Calculated properties

Calculations on iron trigallide (P42/mnm) (+1.2% biaxial strain parallel to (001)) with LDA yield a hole mass (harmonic mean over directions) of 1.469 m_e.